Within r2SCAN+D3(BJ), O4SeZn (I41/a, #88) is found to have an energy at which optical absorption first reaches 10 per micrometre of 4.397 eV, a reflectance (589 nm) of 11.07 %, a RI at 589 nm of 1.997, an absorption index k at 589 nm of 0.000, a RI at 193 nm of 1.983 and an absorption index k at 193 nm of 0.552.
Within LDA, AsCoPt (P4/nmm, #129) (on the lattice of CoNiAs) is found to have a computed energy gap of 0.00 eV.
delafossite CuInO2 (-1.5% uniaxial strain along [1-100]) was studied in SevenNet-l3i5+D3(BJ) (machine-learned potential), where its lowest optical phonon frequency at Γ (imaginary shown as negative) equals 119.8 cm^-1.
Within GGA-PBEsol, BaCo2Ga5 (Immm, #71) is found to have a cell volume per atom of 18.1 Å³ per atom.